hydroxyl-covered monoclinic HfO₂(001) with a bridging OH density of 7.6 × 10¹⁴ cm⁻², surface Hf atom (bonded to 6 O, and to N of the adsorbate; 0.9 Å below the adsorbate-free surface's top heavy atom) beside the adsorbed product of the step O-H* + O-Hf(NMe2)3* → (O)2Hf(NMe2)2* + HNMe2 (earlier: Hf(NMe2)4 binds at O-H and loses NMe2 as HNMe2), coverage 0.95 per nm² by r2SCAN on r2SCAN+rVV10 geometries (remark: the product may have lower forms) => ground-state q_Bader(Hf) 2.63 e, Bader charge of Hf with the core hole (hole charge included) 2.75 e